With r2SCAN molecular dynamics, we obtain for one impact of a neutral 5 eV F atom on bare Cu(111) (incident along the normal, aimed at a point 0.1 Å from the highest Cu atom, on a line that passes 0.10 Å from Cu at the top and 1.36 Å from Cu 2.1 Å below the top, slab at 0 K) (remark: not checked against measurements; the total energy wasn't well conserved; one trajectory, not a mean) a lateral kinetic energy of the reflected F (as it comes clear) of 0.23 eV.